Relaxed structures from a DFT study of an O vacancy near the interface of Al2O3 on 4H-SiC(0001)

They can include metastable forms and reference structures, such as a clean host or a free molecule. Learned potentials proposed many of the starting structures, and made any amorphous part.

A reaction's end (Al50C75H5O80Si75, charge +1), relaxed in r2SCAN:
285
Lattice="11.0974 0 0 -0.4268 11.0892 0 0.2194 0.2714 24.2736" pbc="T T T"
C 8.173 0.774 0.125
C 10.323 3.053 0.213
C 7.312 3.726 0.209
C 4.277 4.415 0.172
C 6.48 6.635 0.224
C 0.436 8.18 0.213
C 5.58 9.607 0.18
C 0.054 0.067 0.294
C 5.17 1.494 0.314
C 3.426 7.486 0.275
C 8.677 8.891 0.256
C 2.583 10.45 0.292
C 2.208 2.311 0.381
C 1.287 5.208 0.368
C 9.454 5.956 0.422
Si 6.479 0.244 0.807
Si 8.603 2.499 0.79
Si 5.605 3.248 0.839
Si 4.736 6.166 0.766
Si 6.888 8.379 0.79
Si 0.453 1.816 0.888
Si 7.726 5.428 0.902
Si 1.701 6.988 0.867
Si 3.919 9.182 0.902
Si 0.867 9.873 0.888
Si 8.996 10.661 0.855
Si 3.488 1.049 0.985
Si 2.633 4.031 1.002
Si 10.699 4.715 1.043
Si 9.908 7.674 0.99
C 6.465 0.278 2.726
C 8.596 2.503 2.724
C 5.599 3.251 2.747
C 4.732 6.206 2.705
C 6.903 8.421 2.712
C 3.469 1.04 2.827
C 0.487 1.785 2.78
C 2.614 4.007 2.846
C 7.729 5.453 2.788
C 1.746 6.947 2.773
C 9.877 7.687 2.842
C 3.886 9.184 2.775
C 0.909 9.906 2.778
C 9.018 10.648 2.754
C 10.714 4.722 2.876
Si 1.752 0.54 3.419
Si 9.864 1.285 3.394
Si 6.889 2.011 3.364
Si 3.91 2.771 3.433
Si 8.993 4.217 3.43
Si 6.015 4.978 3.386
Si 3.044 5.741 3.415
Si 8.155 7.186 3.407
Si 5.182 7.929 3.358
Si 2.182 8.673 3.41
Si 10.294 9.423 3.419
Si 7.312 10.145 3.378
Si 4.34 10.892 3.413
Si 0.906 3.494 3.459
Si 0.056 6.459 3.458
C 1.757 0.543 5.309
C 9.867 1.288 5.296
C 6.88 2.016 5.276
C 3.9 2.764 5.317
C 0.909 3.497 5.335
C 9.004 4.232 5.318
C 6.018 4.983 5.287
C 3.043 5.73 5.309
C 0.054 6.459 5.335
C 8.155 7.198 5.3
C 5.175 7.935 5.271
C 2.186 8.675 5.304
C 10.295 9.427 5.308
C 7.307 10.149 5.281
C 4.324 10.893 5.301
Si 6.458 0.292 5.915
Si 3.468 1.036 5.926
Si 0.477 1.771 5.936
Si 8.578 2.509 5.927
Si 5.611 3.257 5.919
Si 2.619 3.999 5.935
Si 10.717 4.729 5.943
Si 7.726 5.474 5.923
Si 4.75 6.218 5.923
Si 1.762 6.953 5.942
Si 9.864 7.698 5.928
Si 6.876 8.429 5.92
Si 3.896 9.166 5.922
Si 0.907 9.906 5.932
Si 9.009 10.653 5.921
C 6.446 0.291 7.807
C 3.467 1.04 7.813
C 0.481 1.772 7.823
C 8.573 2.513 7.82
C 5.614 3.264 7.81
C 2.619 3.997 7.822
C 10.718 4.731 7.827
C 7.737 5.484 7.808
C 4.751 6.22 7.817
C 1.76 6.948 7.827
C 9.865 7.705 7.808
C 6.871 8.431 7.813
C 3.889 9.171 7.821
C 0.91 9.902 7.82
C 9.005 10.657 7.811
Si 8.138 0.787 8.447
Si 5.179 1.536 8.43
Si 2.193 2.272 8.445
Si 10.284 2.998 8.439
Si 4.33 4.493 8.438
Si 1.333 5.221 8.449
Si 9.441 5.985 8.443
Si 8.577 8.93 8.442
Si 10.722 11.13 8.437
Si 7.316 3.775 8.452
Si 6.462 6.705 8.459
Si 3.466 7.445 8.453
Si 0.475 8.176 8.45
Si 5.596 9.657 8.461
Si 2.612 10.411 8.454
C 5.178 1.552 10.312
C 10.27 2.989 10.326
C 4.33 4.487 10.337
C 9.461 6.005 10.319
C 8.57 8.941 10.326
C 10.723 11.12 10.324
C 8.11 0.785 10.354
C 2.196 2.281 10.361
C 7.326 3.801 10.37
C 1.335 5.207 10.352
C 6.469 6.7 10.354
C 3.454 7.439 10.356
C 0.484 8.168 10.351
C 5.579 9.649 10.373
C 2.61 10.428 10.368
Si 0.473 1.764 10.908
Si 8.551 2.51 10.901
Si 5.629 3.272 10.914
Si 2.624 4.006 10.936
Si 10.703 4.733 10.93
Si 8.992 10.662 10.912
Si 6.394 0.284 10.997
Si 3.487 1.075 10.963
Si 7.795 5.54 11.035
Si 4.764 6.217 10.951
Si 1.748 6.918 10.957
Si 9.858 7.728 10.962
Si 6.87 8.422 11.001
Si 3.87 9.157 10.956
Si 0.903 9.889 10.952
H 0.504 1.714 12.384
H 4.722 6.189 12.444
O 10.639 4.691 12.519
O 6.139 0.296 12.631
O 8.429 2.489 12.576
O 5.627 3.22 12.596
O 2.768 4.03 12.624
O 1.82 6.868 12.631
O 9.747 7.92 12.623
O 6.903 8.287 12.605
O 3.716 9.237 12.623
O 0.881 9.703 12.604
O 9.065 10.759 12.553
O 3.63 1.181 12.659
O 8.044 5.689 12.677
Al 4.188 10.82 13.441
Al 4.03 2.961 13.536
Al 8.131 7.463 13.549
Al 9.374 4.158 13.609
Al 9.559 1.095 13.739
Al 1.998 8.503 13.662
Al 10.153 9.482 13.68
Al 6.916 2.466 13.79
Al 2.504 5.468 13.884
O 10.324 2.668 14.127
O 10.468 11.169 14.414
O 7.951 1.093 14.618
O 7.763 3.838 14.628
O 8.693 8.953 14.623
O 2.72 10.166 14.62
O 5.146 2.12 14.692
O 3.922 4.471 14.695
O 2.849 7.116 14.73
O 0.466 8.813 14.777
O 2.031 1.684 14.946
Al 1.07 11.059 14.895
O 1.278 4.561 14.965
O 9.815 5.302 15.002
Al 0.699 2.815 15.058
O 7.63 6.861 15.228
O 5.073 10.664 15.242
Al 8.1 5.225 15.67
Al 6.728 11.248 15.82
Al 0.161 5.506 15.983
Al 4.788 1.231 16.14
Al 3.77 9.652 16.118
Al 8.138 8.417 16.223
Al 4.467 4.587 16.326
Al 2.797 7.2 16.485
O 10.921 2.407 16.625
O 0.954 6.922 16.625
Al 0.328 8.639 16.594
O 0.529 10.673 16.632
O 6.1 4.337 16.848
O 4.507 8.035 16.822
O 6.363 1.419 16.934
O 2.282 8.914 16.868
O 7.356 10.038 16.903
H 3.979 2.682 17.114
O 3.375 11.197 17.073
O 3.24 5.548 17.243
O 9.681 8.467 17.164
O 8.898 5.096 17.292
Al 0.16 0.95 17.553
O 0.356 4.71 17.634
Al 6.831 2.966 17.744
O 7.269 7.455 17.698
Al 10.035 3.583 17.763
Al 1.826 10.422 17.907
O 8.515 2.665 18.113
Al 5.614 7.791 18.216
O 1.761 1.084 18.402
Al 1.892 5.145 18.422
Al 8.623 6.496 18.361
Al 3.268 1.979 18.541
O 9.579 11.233 18.524
O 0.565 9.074 18.636
Al 7.13 10.322 18.705
O 5.534 9.498 18.872
Al 9.883 9.065 19.012
O 2.423 3.496 19.117
O 10.637 2.61 19.223
Al 9.13 1.481 19.423
O 6.133 3.456 19.39
O 9.822 7.227 19.419
O 2.676 10.011 19.367
O 4.607 1.173 19.458
O 5.347 6.469 19.518
O 7.358 0.821 19.561
O 8.16 9.266 19.618
O 8.118 5.503 19.745
O 1.71 6.42 19.672
Al 4.299 10.449 19.692
Al 1.772 8.409 19.853
Al 6.457 5.12 19.956
Al 1.044 2.797 20.075
Al 5.905 2.041 20.483
O 3.383 8.138 20.6
Al 9.438 6.266 20.921
O 10.191 9.71 20.911
O 1.528 1.343 21.034
Al 4.422 6.899 21.085
O 9.62 1.168 21.206
O 0.724 4.147 21.158
Al 1.52 5.79 21.427
Al 8.518 9.172 21.418
O 4.515 10.327 21.446
Al 11.152 0.252 21.494
O 1.356 9.077 21.53
O 4.416 2.53 21.608
O 3.431 5.456 21.593
O 11.038 6.827 21.719
O 8.294 7.377 21.715
O 7.206 2.332 21.798
O 6.455 5.144 21.787
O 5.741 7.881 21.853
O 9.272 4.663 21.99
O 7.277 10.356 21.968
Al 2.973 1.425 22.142
Al 3.019 9.327 22.056
Al 8.264 0.938 22.393
Al 7.67 3.949 22.52
Al 5.762 9.597 22.494
Al 3.937 4.049 22.621
Al 6.89 6.78 22.576
Al 0.008 8.483 22.555
Al 10.868 4.159 22.714
O 2.75 10.944 23.038
O 0.395 0.358 23.142
O 3.519 8.013 23.113
O 9.384 9.137 23.109
O 2.595 2.809 23.177
O 1.235 5.235 23.207
H 5.364 1.754 23.494
H 9.724 6.27 23.607

A reaction's end (Al50C75H5O80Si75, charge +1), relaxed in r2SCAN:
285
Lattice="11.0974 0 0 -0.4268 11.0892 0 0.2194 0.2714 24.2736" pbc="T T T"
C 8.165 0.779 0.124
C 10.314 3.06 0.22
C 7.303 3.73 0.213
C 4.268 4.421 0.174
C 6.473 6.64 0.225
C 0.426 8.187 0.212
C 5.573 9.612 0.179
C 0.045 0.071 0.294
C 5.163 1.5 0.314
C 3.417 7.495 0.277
C 8.666 8.895 0.258
C 2.575 10.458 0.288
C 2.199 2.318 0.38
C 1.279 5.217 0.374
C 9.448 5.961 0.425
Si 6.473 0.248 0.805
Si 8.595 2.503 0.791
Si 5.597 3.254 0.84
Si 4.728 6.173 0.765
Si 6.879 8.385 0.79
Si 0.446 1.821 0.885
Si 7.72 5.433 0.902
Si 1.693 6.997 0.868
Si 3.912 9.19 0.901
Si 0.861 9.879 0.886
Si 8.988 10.665 0.855
Si 3.481 1.055 0.983
Si 2.626 4.037 1.002
Si 10.693 4.722 1.05
Si 9.901 7.681 0.99
C 6.463 0.283 2.726
C 8.594 2.507 2.726
C 5.596 3.255 2.749
C 4.73 6.211 2.707
C 6.9 8.425 2.713
C 3.467 1.045 2.827
C 0.485 1.789 2.78
C 2.612 4.011 2.848
C 7.726 5.458 2.789
C 1.745 6.953 2.776
C 9.874 7.692 2.843
C 3.884 9.19 2.776
C 0.908 9.91 2.778
C 9.017 10.653 2.756
C 10.712 4.726 2.881
Si 1.751 0.544 3.417
Si 9.864 1.289 3.393
Si 6.887 2.015 3.363
Si 3.908 2.776 3.434
Si 8.991 4.221 3.43
Si 6.013 4.983 3.386
Si 3.042 5.746 3.415
Si 8.154 7.191 3.406
Si 5.18 7.934 3.358
Si 2.182 8.678 3.41
Si 10.294 9.427 3.418
Si 7.311 10.149 3.377
Si 4.339 10.897 3.412
Si 0.905 3.498 3.459
Si 0.055 6.465 3.458
C 1.762 0.545 5.309
C 9.872 1.291 5.297
C 6.883 2.021 5.276
C 3.904 2.767 5.319
C 0.914 3.499 5.336
C 9.007 4.236 5.318
C 6.021 4.986 5.289
C 3.046 5.732 5.311
C 0.059 6.463 5.335
C 8.158 7.201 5.301
C 5.178 7.939 5.273
C 2.191 8.678 5.306
C 10.301 9.429 5.308
C 7.311 10.153 5.281
C 4.328 10.897 5.303
Si 6.462 0.296 5.912
Si 3.473 1.038 5.927
Si 0.484 1.773 5.936
Si 8.582 2.513 5.924
Si 5.615 3.26 5.918
Si 2.624 4.002 5.937
Si 10.722 4.734 5.94
Si 7.73 5.478 5.922
Si 4.753 6.221 5.923
Si 1.767 6.956 5.942
Si 9.868 7.701 5.927
Si 6.88 8.433 5.919
Si 3.901 9.17 5.924
Si 0.913 9.909 5.933
Si 9.015 10.655 5.918
C 6.456 0.297 7.804
C 3.476 1.041 7.817
C 0.495 1.772 7.824
C 8.583 2.517 7.818
C 5.621 3.266 7.812
C 2.628 3.998 7.827
C 10.728 4.735 7.823
C 7.744 5.486 7.808
C 4.759 6.222 7.818
C 1.77 6.95 7.827
C 9.874 7.705 7.808
C 6.88 8.436 7.813
C 3.899 9.175 7.828
C 0.921 9.903 7.824
C 9.017 10.657 7.808
Si 8.152 0.786 8.435
Si 5.187 1.538 8.429
Si 10.301 3.001 8.427
Si 4.34 4.495 8.441
Si 1.342 5.224 8.448
Si 9.45 5.985 8.441
Si 8.587 8.931 8.44
Si 10.734 11.13 8.439
Si 2.206 2.271 8.451
Si 7.323 3.777 8.45
Si 6.469 6.708 8.457
Si 3.475 7.447 8.454
Si 0.484 8.176 8.45
Si 5.609 9.665 8.461
Si 2.621 10.414 8.462
C 8.136 0.785 10.339
C 5.19 1.554 10.313
C 10.297 2.991 10.308
C 4.344 4.489 10.345
C 9.472 6.001 10.317
C 6.479 6.705 10.349
C 0.495 8.163 10.349
C 8.584 8.94 10.323
C 10.741 11.116 10.328
C 2.217 2.278 10.377
C 7.337 3.798 10.375
C 1.346 5.21 10.352
C 3.467 7.44 10.357
C 5.6 9.666 10.376
C 2.624 10.429 10.385
Si 0.489 1.761 10.907
Si 8.586 2.509 10.858
Si 5.637 3.27 10.923
Si 2.634 4.011 10.933
Si 10.714 4.732 10.927
Si 9.012 10.656 10.914
Si 6.425 0.305 10.986
Si 3.51 1.073 10.986
Si 7.803 5.544 11.034
Si 4.777 6.222 10.955
Si 1.761 6.92 10.963
Si 9.869 7.723 10.96
Si 6.884 8.427 10.998
Si 3.894 9.158 10.95
Si 0.916 9.878 10.962
H 0.51 1.72 12.384
H 4.74 6.19 12.449
O 8.502 2.463 12.533
O 10.643 4.666 12.516
O 6.206 0.402 12.641
O 5.628 3.179 12.617
O 2.776 4.037 12.624
O 1.824 6.857 12.635
O 9.751 7.9 12.618
O 6.907 8.299 12.6
O 3.795 9.229 12.606
O 0.886 9.663 12.61
O 9.083 10.741 12.553
O 3.691 1.182 12.707
O 8.034 5.7 12.669
Al 4.259 10.754 13.447
Al 3.988 2.953 13.532
Al 8.124 7.456 13.544
Al 7.034 2.343 13.63
Al 9.404 4.106 13.613
Al 1.954 8.457 13.701
Al 10.174 9.434 13.694
Al 9.608 1.034 13.765
Al 2.508 5.439 13.92
O 10.348 2.623 14.137
O 10.521 11.126 14.408
O 7.975 1.045 14.607
O 7.756 3.774 14.567
O 8.69 8.938 14.613
O 2.694 10.106 14.59
O 2.837 7.074 14.744
O 5.233 2.214 14.825
O 3.861 4.369 14.767
O 0.438 8.723 14.789
O 2.077 1.697 14.913
Al 1.118 11.068 14.901
O 1.256 4.551 14.977
O 9.8 5.251 15.007
Al 0.717 2.803 15.076
O 5.092 10.565 15.117
O 7.632 6.838 15.214
H 5.632 3.02 15.27
Al 8.069 5.183 15.622
Al 6.654 11.216 15.783
Al 0.139 5.502 15.986
Al 3.793 9.616 16.064
Al 8.13 8.409 16.216
Al 4.64 1.43 16.429
Al 4.242 4.328 16.497
Al 2.811 7.174 16.503
O 10.946 2.392 16.632
Al 0.344 8.62 16.619
O 0.57 10.685 16.624
O 5.994 4.141 16.729
O 0.954 6.891 16.661
O 4.509 8.007 16.807
O 6.344 1.357 16.944
O 2.284 8.884 16.857
O 7.325 10.024 16.88
O 3.428 11.088 17.045
O 9.677 8.471 17.149
O 8.795 5.047 17.274
O 3.171 5.534 17.299
Al 0.206 0.951 17.581
O 0.265 4.723 17.644
Al 9.997 3.553 17.749
O 7.258 7.446 17.692
Al 6.813 2.909 17.757
Al 1.875 10.433 17.891
O 8.504 2.609 18.086
Al 5.601 7.784 18.206
Al 8.6 6.469 18.347
O 1.818 1.111 18.387
Al 1.788 5.199 18.441
Al 3.262 2.15 18.515
O 9.623 11.211 18.534
O 0.557 9.071 18.621
Al 7.092 10.31 18.681
O 5.507 9.488 18.874
Al 9.87 9.075 18.989
O 10.616 2.596 19.218
O 2.339 3.574 19.163
Al 9.127 1.444 19.413
O 6.141 3.463 19.389
O 9.797 7.223 19.399
O 2.662 10.01 19.38
O 7.349 0.809 19.548
O 4.582 1.2 19.461
O 5.34 6.462 19.515
O 8.148 9.282 19.603
O 8.115 5.489 19.747
O 1.649 6.454 19.698
Al 4.281 10.478 19.678
Al 1.75 8.423 19.855
Al 6.453 5.122 19.969
Al 0.999 2.817 20.103
Al 5.879 2.05 20.486
O 3.357 8.129 20.608
Al 9.42 6.276 20.915
O 10.177 9.699 20.919
O 1.499 1.356 21.04
Al 4.406 6.898 21.076
O 9.605 1.156 21.203
O 0.671 4.169 21.175
Al 1.491 5.807 21.441
Al 8.499 9.176 21.405
O 4.502 10.33 21.436
Al 11.141 0.247 21.492
O 1.34 9.093 21.534
O 4.401 2.55 21.608
O 3.407 5.465 21.597
O 11.005 6.838 21.733
O 8.269 7.385 21.7
O 7.188 2.331 21.798
O 6.437 5.146 21.793
O 5.72 7.88 21.853
O 9.242 4.678 22.004
Al 3.007 9.334 22.047
O 7.26 10.356 21.965
Al 2.958 1.435 22.132
Al 8.25 0.937 22.389
Al 7.651 3.949 22.524
Al -0.016 8.501 22.549
Al 5.743 9.599 22.488
Al 3.92 4.061 22.622
Al 6.875 6.785 22.575
Al 10.835 4.184 22.73
O 2.744 10.956 23.036
O 0.379 0.345 23.142
O 3.509 8.031 23.119
O 9.361 9.136 23.11
O 2.584 2.816 23.177
O 1.218 5.248 23.217
H 5.356 1.761 23.494
H 9.719 6.279 23.61

A reaction's end (Al50C75H5O80Si75, charge +1), relaxed in HSE06:
285
Lattice="11.0974 0 0 -0.4268 11.0892 0 0.2194 0.2714 24.2736" pbc="T T T"
C 8.171 0.778 0.132
C 10.321 3.06 0.22
C 7.311 3.73 0.217
C 4.276 4.419 0.183
C 6.48 6.64 0.233
C 0.433 8.186 0.216
C 5.58 9.61 0.19
C 0.052 0.072 0.293
C 5.168 1.5 0.324
C 3.425 7.495 0.279
C 8.677 8.894 0.253
C 2.582 10.458 0.284
C 2.208 2.317 0.38
C 1.284 5.213 0.363
C 9.454 5.96 0.429
Si 6.478 0.248 0.816
Si 8.602 2.503 0.798
Si 4.734 6.173 0.776
Si 6.89 8.384 0.799
Si 0.453 1.821 0.891
Si 5.603 3.252 0.851
Si 7.726 5.432 0.911
Si 1.7 6.992 0.872
Si 3.916 9.19 0.911
Si 0.868 9.88 0.893
Si 8.996 10.663 0.862
Si 3.485 1.054 0.993
Si 2.629 4.036 1.008
Si 9.907 7.68 0.996
Si 10.699 4.721 1.052
C 6.464 0.282 2.731
C 8.596 2.507 2.728
C 4.732 6.211 2.71
C 6.903 8.425 2.717
C 3.468 1.044 2.834
C 0.486 1.789 2.783
C 5.599 3.255 2.754
C 7.728 5.457 2.794
C 1.746 6.952 2.776
C 9.876 7.692 2.847
C 3.885 9.19 2.782
C 0.909 9.91 2.781
C 9.018 10.652 2.758
C 2.613 4.011 2.852
C 10.714 4.726 2.883
Si 1.751 0.544 3.422
Si 9.864 1.289 3.396
Si 6.888 2.014 3.368
Si 3.909 2.776 3.437
Si 8.993 4.22 3.433
Si 6.014 4.983 3.391
Si 3.043 5.746 3.418
Si 8.155 7.19 3.41
Si 5.182 7.934 3.361
Si 2.182 8.677 3.413
Si 10.294 9.428 3.422
Si 7.312 10.149 3.381
Si 4.34 10.897 3.418
Si 0.906 3.497 3.462
Si 0.056 6.464 3.461
C 1.757 0.546 5.31
C 9.867 1.292 5.296
C 6.88 2.02 5.277
C 3.901 2.768 5.319
C 0.909 3.5 5.336
C 9.004 4.235 5.319
C 6.018 4.987 5.289
C 3.042 5.734 5.31
C 0.055 6.463 5.336
C 8.155 7.202 5.301
C 5.175 7.939 5.271
C 2.186 8.678 5.305
C 10.296 9.431 5.309
C 7.307 10.153 5.282
C 4.325 10.897 5.304
Si 6.458 0.296 5.915
Si 3.468 1.04 5.925
Si 0.477 1.775 5.936
Si 8.578 2.512 5.926
Si 5.612 3.261 5.918
Si 2.62 4.003 5.934
Si 10.717 4.733 5.941
Si 7.727 5.478 5.921
Si 4.75 6.222 5.922
Si 1.762 6.957 5.941
Si 9.864 7.702 5.926
Si 6.876 8.433 5.917
Si 3.896 9.17 5.92
Si 0.908 9.91 5.931
Si 9.009 10.657 5.92
C 6.447 0.294 7.804
C 3.467 1.044 7.811
C 0.482 1.775 7.82
C 8.573 2.516 7.817
C 5.615 3.267 7.808
C 2.62 4.001 7.819
C 10.719 4.734 7.824
C 7.738 5.487 7.804
C 4.752 6.223 7.814
C 1.761 6.95 7.825
C 9.866 7.708 7.805
C 6.872 8.435 7.808
C 3.889 9.174 7.818
C 0.911 9.905 7.817
C 9.005 10.661 7.808
Si 8.138 0.79 8.444
Si 5.179 1.539 8.425
Si 2.194 2.275 8.441
Si 10.284 3.001 8.431
Si 7.317 3.779 8.448
Si 4.332 4.495 8.432
Si 1.334 5.224 8.446
Si 9.442 5.989 8.437
Si 3.466 7.448 8.447
Si 0.476 8.179 8.445
Si 8.577 8.933 8.436
Si 2.612 10.415 8.449
Si 10.723 11.132 8.431
Si 6.463 6.709 8.452
Si 5.596 9.66 8.456
C 5.179 1.555 10.305
C 10.27 2.99 10.314
C 4.334 4.489 10.329
C 1.335 5.209 10.348
C 9.463 6.009 10.311
C 6.47 6.704 10.342
C 3.454 7.441 10.347
C 0.485 8.169 10.343
C 8.57 8.945 10.317
C 10.725 11.121 10.316
C 8.109 0.788 10.351
C 2.197 2.284 10.354
C 7.329 3.807 10.365
C 5.579 9.65 10.364
C 2.611 10.433 10.362
Si 0.472 1.766 10.894
Si 8.553 2.514 10.894
Si 5.633 3.273 10.905
Si 2.628 4.008 10.928
Si 10.7 4.732 10.918
Si 4.765 6.22 10.936
Si 1.751 6.92 10.95
Si 3.868 9.161 10.945
Si 0.904 9.89 10.943
Si 8.994 10.665 10.901
Si 6.391 0.284 10.988
Si 3.489 1.08 10.956
Si 7.797 5.548 11.027
Si 9.858 7.733 10.951
Si 6.872 8.423 10.99
H 0.497 1.718 12.371
H 4.728 6.194 12.428
O 10.628 4.676 12.504
O 9.07 10.761 12.54
O 6.13 0.288 12.618
O 3.633 1.188 12.65
O 8.437 2.495 12.57
O 5.638 3.218 12.587
O 2.782 4.033 12.614
O 1.828 6.869 12.622
O 9.748 7.926 12.61
O 6.907 8.29 12.591
O 3.71 9.24 12.609
O 0.882 9.699 12.592
O 8.038 5.708 12.663
Al 4.182 10.822 13.429
Al 4.047 2.965 13.521
Al 8.132 7.464 13.532
Al 9.388 4.128 13.604
Al 2.008 8.504 13.647
Al 9.558 1.082 13.734
Al 10.153 9.48 13.665
Al 6.923 2.471 13.787
Al 2.509 5.458 13.88
O 10.331 2.647 14.127
O 10.457 11.155 14.413
O 7.945 1.091 14.607
O 7.775 3.843 14.619
O 8.699 8.947 14.612
O 2.727 10.155 14.611
O 5.147 2.12 14.687
O 3.924 4.465 14.689
O 2.848 7.106 14.721
O 0.479 8.838 14.77
Al 1.057 11.022 14.899
O 2.015 1.645 14.958
O 1.289 4.536 14.961
O 9.841 5.275 14.995
Al 0.702 2.788 15.063
O 7.658 6.858 15.221
O 5.068 10.666 15.239
Al 8.142 5.229 15.65
Al 6.722 11.25 15.814
Al 0.18 5.483 15.98
Al 4.785 1.22 16.13
Al 3.763 9.649 16.113
Al 8.15 8.417 16.215
Al 4.453 4.571 16.324
Al 2.792 7.194 16.474
O 10.923 2.399 16.634
O 0.949 6.917 16.604
Al 0.331 8.635 16.586
O 0.521 10.659 16.642
O 4.497 8.035 16.826
O 6.359 1.413 16.93
O 6.067 4.305 16.865
O 2.273 8.905 16.859
O 7.359 10.039 16.892
H 3.96 2.664 17.118
O 3.375 11.188 17.071
O 3.23 5.54 17.238
O 9.688 8.465 17.163
O 8.904 5.099 17.284
Al 0.163 0.942 17.561
O 0.361 4.703 17.633
O 7.27 7.458 17.689
Al 6.823 2.954 17.754
Al 10.037 3.577 17.765
Al 1.826 10.408 17.909
O 8.513 2.67 18.119
Al 5.617 7.795 18.211
O 1.761 1.063 18.413
Al 1.894 5.132 18.427
Al 8.617 6.494 18.356
Al 3.261 1.962 18.549
O 9.577 11.238 18.526
O 0.569 9.064 18.649
Al 7.141 10.322 18.698
O 5.545 9.496 18.875
Al 9.886 9.05 19.012
O 2.414 3.481 19.122
O 10.635 2.611 19.23
Al 9.129 1.479 19.424
O 6.136 3.454 19.404
O 9.815 7.223 19.417
O 2.691 9.985 19.356
O 4.605 1.167 19.47
O 5.351 6.47 19.518
O 7.363 0.819 19.554
O 8.172 9.273 19.62
O 8.116 5.505 19.741
O 1.714 6.406 19.677
Al 4.305 10.441 19.696
Al 1.774 8.405 19.864
Al 6.459 5.121 19.96
Al 1.036 2.797 20.09
Al 5.896 2.047 20.494
O 3.375 8.123 20.621
Al 9.431 6.271 20.923
O 10.194 9.701 20.936
O 1.522 1.345 21.051
Al 4.426 6.891 21.086
O 9.614 1.16 21.21
O 0.72 4.146 21.175
Al 1.518 5.787 21.431
Al 8.515 9.174 21.424
Al 11.145 0.251 21.507
O 1.359 9.079 21.537
O 4.508 10.315 21.451
O 4.408 2.527 21.621
O 3.432 5.454 21.604
O 11.035 6.827 21.718
O 8.289 7.382 21.714
O 7.202 2.331 21.803
O 6.458 5.145 21.789
O 5.738 7.872 21.86
O 9.265 4.672 21.995
O 7.268 10.352 21.973
Al 3.02 9.321 22.067
Al 2.97 1.426 22.157
Al 8.257 0.935 22.397
Al 7.668 3.95 22.527
Al 5.754 9.588 22.505
Al 3.936 4.049 22.635
Al 6.891 6.779 22.583
Al -0.001 8.492 22.554
Al 10.859 4.182 22.727
O 3.534 8.031 23.137
O 9.368 9.13 23.125
O 2.755 10.945 23.056
O 0.387 0.342 23.153
O 2.601 2.806 23.197
O 1.231 5.246 23.22
H 5.363 1.764 23.505
H 9.722 6.274 23.614
